DFT results

rearranged form of bare monoclinic HfO2(001), recoil ejection of Hf from the surface, kick along the outward normal to the Hf atom, which has 5 Hf-O bonds to the surface and lies 0.92 Å below the highest atom, 1.06 nm² cell at 0 K
functional: PBEsol on r2SCAN geometries
remark: not checked against measurements
unrelaxed removal energy of neutral Hf (all atoms fixed): 23.49 eV